Simulation summary

Ti$_{2}$Nb$_{4}$Ni$_{9}$ in C2/m, monoclinic by MACE-MPA-0 (machine-learned potential) (remark: without LO-TO splitting) -> highest zone-center phonon frequency 236 cm-1
nickeline (NiAs) in P63/mmc by r2SCAN (remark: without LO-TO splitting) -> highest zone-center phonon frequency 285 cm-1
MoPtAgAl in F$\bar{4}$3m, cubic by PBEsol (remark: without LO-TO splitting) -> highest zone-center phonon frequency 238 cm-1
BaEuIrZn6 in P3m1 by r2SCAN (remark: without LO-TO splitting) -> highest zone-center phonon frequency 182 cm-1
Nb6Mo5Co in Immm by PET-OMat-S (machine-learned potential) (remark: without LO-TO splitting) -> highest zone-center phonon frequency 246 cm-1
IrYF$_{6}$ in R$\bar{3}$, rhombohedral by r2SCAN (remark: doubtful: it relaxed to a cell whose proportions differ from the given one's by over 8%; without LO-TO splitting) -> highest zone-center phonon frequency 619 cm-1
V$_{3}$IrN in Pm$\bar{3}$m, cubic by MACE-MPA-0 (machine-learned potential) (remark: without LO-TO splitting) -> highest zone-center phonon frequency 519 cm-1
Hf$_{2}$Ga$_{2}$C in R$\bar{3}$m, rhombohedral by PBEsol (remark: without LO-TO splitting) -> highest zone-center phonon frequency 632 cm-1
Pb$_{3}$Be$_{2}$S$_{5}$ in I4/mmm, tetragonal by PBEsol (remark: without LO-TO splitting) -> highest zone-center phonon frequency 694 cm-1
Ta2Cd in I4/mmm by PET-OMat-S (machine-learned potential) (remark: without LO-TO splitting) -> highest zone-center phonon frequency 173 cm-1
LaCoIr in Imma, orthorhombic, at a pressure of 5 GPa by r2SCAN (remark: without LO-TO splitting) -> highest zone-center phonon frequency 224 cm-1
Ga$_{4}$AlInN$_{6}$ in Cmmm, orthorhombic, -0.8% strain applied along the [001] axis by GFN1-xTB (tight binding) (remark: without LO-TO splitting) -> highest zone-center phonon frequency 468 cm-1
Ga$_{3}$BNAs$_{3}$ in Cm, monoclinic by PET-MAD-S 1.6 (machine-learned potential) (remark: without LO-TO splitting) -> highest zone-center phonon frequency 771 cm-1
Zn$_{3}$Pt$_{2}$Ga$_{4}$ in C2/m, monoclinic by PET-OMat-S (machine-learned potential) (remark: without LO-TO splitting) -> highest zone-center phonon frequency 218 cm-1
V2GaS4 in I41/amd by PBEsol (remark: without LO-TO splitting) -> highest zone-center phonon frequency 386 cm-1
Hf$_{2}$Zr$_{4}$CoSn$_{2}$ in Amm2, orthorhombic by PBEsol (remark: without LO-TO splitting) -> highest zone-center phonon frequency 214 cm-1
tetragonal Rb2BaPtO4 in I-4m2, tetragonal by MACE-MPA-0 (machine-learned potential) (remark: without LO-TO splitting) -> highest zone-center phonon frequency 594 cm-1
V8CrMo in C2/m by PBEsol (remark: without LO-TO splitting) -> highest zone-center phonon frequency 288 cm-1
V$_{5}$Mn$_{3}$ in P4/mmm, tetragonal by PET-OMat-S (machine-learned potential) (remark: without LO-TO splitting) -> highest zone-center phonon frequency 351 cm-1
InAlPAs in Pmn2$_{1}$, orthorhombic by PBEsol (remark: without LO-TO splitting) -> highest zone-center phonon frequency 415 cm-1
C$_{6}$H$_{4}$ClNO$_{2}$ in P1, triclinic, at a pressure of 2 GPa by HSE06+D3(BJ) (remark: without LO-TO splitting) -> highest zone-center phonon frequency 3264 cm-1
Ca3Ga in P4/mmm by HSE06 (remark: without LO-TO splitting) -> highest zone-center phonon frequency 170 cm-1
Ga4Fe4C in I4/mmm by MACE-MPA-0 (machine-learned potential) (remark: without LO-TO splitting) -> highest zone-center phonon frequency 835 cm-1
LiHfRhGe in F$\bar{4}$3m, cubic by HSE06 (remark: without LO-TO splitting) -> highest zone-center phonon frequency 414 cm-1